monoclinic HfO2(-111), initially bare, with O replaced by 2 Cl at 3.1 per nm², recoil ejection of Hf from the surface, kick along the outward normal to the Hf atom, which has 5 Hf-O and 1 Hf-Cl bonds to the surface and lies 2.63 Å below the highest atom, 1.31 nm² cell at 0 K, one trajectory after a recoil of 22.56 eV, the departing fragment being the kicked atoms with any ligands that hung on them, less any that have broken away
functional: r2SCAN molecular dynamics
remark: may be off, as the trajectory didn't conserve energy well
departing fragment's kinetic energy normal to the surface at 109.86 fs: 3.48 eV
departing fragment's kinetic energy normal to the surface at 137.34 fs: 1.91 eV
departing fragment's kinetic energy normal to the surface at 183.61 fs: 0.84 eV
departing fragment's kinetic energy normal to the surface at 259.21 fs: 0.37 eV
departing fragment's kinetic energy normal to the surface at 321.28 fs: 0.50 eV
departing fragment's kinetic energy normal to the surface at 391.73 fs: 0.66 eV